Simulation summary

crystal	method	remark	φBn [eV]	φBp [eV]
Pd(111) (Fm-3m)/Bi2O3(010) (P21/c) stack, coincidence cell 3	r2SCAN+rVV10 with HSE06 band edges	this method failed a lab check: a barrier's change between two metals on one substrate	1.15	1.91
Ag contact on Cd2SeTe(001)	r2SCAN with HSE06 band edges	this method failed a lab check: a barrier's change between two contacts on one III–V crystal; this method failed a lab check: a barrier's change between two nitrides or other such compounds on Si or Ge	0.0863	1.01